Calculated properties

Calculations on a (100) slab of Y2Pt2Bi [P4/mbm, No. 127] (11.8 Å thick) with HSE03+SOC yield a work function of 3.34 eV.